Calculated properties

* strontium lanthanum aluminum oxide (Sr2LaAlO5) (P2_1/c): hybrid DFT (HSE06) enthalpy of formation -3.14 eV atom⁻¹